[LDA] monoclinic ordered W₀.₂₅Mo₀.₇₅S₀.₇₅Te₁.₂₅ in Pm (remark: doubtful): electron band mass = 0.61 m_e
[PET-OMat-S (machine-learned potential)] MnRuCo2Sn2 in P-3m1: heat of formation = -0.06 eV/atom
[PBEsol] TiMoN2O2 in C2/m, -0.5% biaxial strain in the (010) plane: strain-induced change in total energy = 0.818 meV per atom, direction-averaged in-plane stress σ_ip (positive for tension) = -1.874 GPa
[PBEsol] marcasite ruthenium diphosphide, ε_biax = -1.5% in the (100) plane: distance from ruthenium to the furthest atom in its first coordination sphere = 2.355 Å, lattice strain Δd/d_0 of the (100) planes = 1.007 %
[PBEsol] tetragonal Ni1 Ru1 in P4/mmm, using the NiFe cell parameters: average nearest-neighbor distance = 2.468 Å, average distance from the Ru site to its 12 nearest neighbors = 2.478 Å
[vdW-DF] monoclinic Mn1 P1 Te3 in C2/m, -3% biaxial strain in (001), no Poisson relaxation: electronic density of states near the Fermi level (within about 0.2 eV) = 0.414 states/eV per atom, largest on-site spin moment = 2.575 Bohr magnetons
[PBEsol] CoNiGeSi in Pmm2, -2.25% uniaxial strain along [100], other dimensions held: average nearest-neighbor distance = 2.338 Å, shortest Ge–X distance (X in the first shell) = 2.370 Å, distance from germanium to the furthest atom in its first coordination sphere = 2.864 Å
[PBE] monoclinic ordered In₀.₅Ga₀.₅P₀.₂₅As₀.₇₅ in Cm: computed energy band gap = 0.00 eV
[r2SCAN] tetragonal Cd2 S3 Zn1 in I4̄m2, uniaxial strain ε = +2% along [100]: electron band mass = 0.17 m_e
[PBEsol] cubic tungsten trioxide in Pm3̄m, uniaxial strain ε = -2.4% along [111] (remark: without LO-TO splitting): highest phonon wavenumber at q = 0 (without LO–TO splitting) = 607 cm-1
[GFN1-xTB (tight binding)] Cu7Ni in Fm-3m: V/N = 13.6 Å³/atom
[rVV10] Ge2SbInS5 in P3m1: heat of formation = -0.45 eV/atom
[rigid-ion Morse (force field)] orthorhombic Ge1 O8 Si2 Ti1 in Immm (remark: without LO-TO splitting): highest phonon wavenumber at q = 0 (without LO–TO splitting) = 988 cm-1
[PBEsol] monoclinic Cr3 Mo1 O8 in P2/m: magnetic moment per atom = 0.59 μB per atom
[RPBE] TiSSe in P3m1: electronic density of states near the Fermi level (within about 0.2 eV) = 0.237 states/eV per atom, mean Fermi velocity ⟨v_F⟩ = 3.629 10⁵ m/s
[PBEsol] CdHgSe2 in P-4m2: D_calc = 6.841 g cm⁻³, average nearest-neighbor distance = 2.643 Å, unit-cell edge length a = 4.328 Å, cell length c = 6.103 Å, average distance from the Se site to its 4 nearest neighbors = 2.648 Å